We ran r2SCAN+rVV10 on an MFM capacitor at 0 V (ferroelectric: tetragonal P4mm PbTiO$_3$ (001), both electrodes: Au (001)) (16 cation planes thick, ending in TiO2 below and PbO above, fcc Au strained to fit the film, abrupt single-domain model, polarized toward the top interface, reached by spontaneous reversal from the opposite polarity, planes counted from the interface that the polarization points away from) (remark: not checked against measurements; the electrode is strained by up to 5.7%) and found that its average cation charge from Bader analysis in cation layer 7 is 2.31 e, its average cation charge from Bader analysis in cation layer 8 is 1.43 e, its average cation charge from Bader analysis in cation layer 9 is 2.31 e, its average cation charge from Bader analysis in cation layer 10 is 1.43 e, its average cation charge from Bader analysis in cation layer 11 is 2.31 e and its average cation charge from Bader analysis in cation layer 12 is 1.43 e.
We ran r2SCAN+rVV10 on the WSi$_2$(110)/wz-AlN(0001)/WSi$_2$(110) stack in short circuit (8 cation planes thick, tetragonal WSi2 strained to fit the film, abrupt single-domain model, polarized from bottom to top, with one N moved from the film's outermost layer into the electrode at the top interface, one per 75 Å², neutral cell, planes counted from the interface that the polarization points away from) (remark: not checked against measurements; an electrode reconstructed) and found that its average cation charge from Bader analysis in cation layer 7 is 2.32 e and its average cation charge from Bader analysis in cation layer 8 is 2.11 e.
We ran r2SCAN+rVV10 on a parallel-plate capacitor of wurtzite-type AlN(0001) with both W(110) plates grounded (8 cation planes thick, bcc W strained to fit the film, abrupt single-domain model, polarized from bottom to top, with one N vacancy in the layer of cation plane 7 from the bottom, one per 42 Å², neutral cell, planes counted from the interface that the polarization points away from) (remark: not checked against measurements) and found that its average cation charge from Bader analysis in cation layer 7 is 2.20 e and its average cation charge from Bader analysis in cation layer 8 is 2.14 e.
When a shorted FeCAP made of (001)-oriented Pca21 Hf$_{0.5}$Zr$_{0.5}$O$_2$ and Cu(111) electrodes (8 cation planes thick, ordered alloy, fcc Cu strained to fit the film, abrupt single-domain model, polarization counted from cubic fluorite, polarized from bottom to top, with one O moved from the film's outermost layer into the electrode at the bottom interface, one per 79 Å², neutral cell, planes counted from the interface that the polarization points away from) is calculated with r2SCAN+rVV10 (remark: not checked against measurements; the moved atom left the layer that it was put in), the average cation charge from Bader analysis in cation layer 7 is 2.67 e and the average cation charge from Bader analysis in cation layer 8 is 2.49 e.
We ran r2SCAN+rVV10 on a PbZr$_{0.5}$Ti$_{0.5}$O$_3$(001) thin-film capacitor (polar tetragonal P4mm phase) with TiN(001) electrodes at zero bias (short circuit) (17 cation planes thick, ending in PbO, ordered alloy, rock-salt TiN strained to fit the film, abrupt single-domain model, planes counted from the interface that the polarization points away from) (remark: not checked against measurements; the electrode is strained by up to 5.5%) and found that its average cation charge from Bader analysis in cation layer 7 is 1.40 e, its average cation charge from Bader analysis in cation layer 8 is 2.45 e, its average cation charge from Bader analysis in cation layer 9 is 1.40 e, its average cation charge from Bader analysis in cation layer 10 is 2.45 e, its average cation charge from Bader analysis in cation layer 11 is 1.40 e and its average cation charge from Bader analysis in cation layer 12 is 2.45 e.